C15H14O2 (space group P-1)
functional: r2SCAN+rVV10
hole mass (at 2° from b): 5.4 m_e

CrGa3 (space group No. 136)
functional: r2SCAN shifted to the HSE06 gap
refractive index at long wavelengths: 4.93
electronic permittivity: 24.3
refractive index at 589 nm: 4.24
birefringence at long wavelengths: 0.145
birefringence at 589 nm: 0.896
onset of direct absorption at 1 per μm: 1.06 eV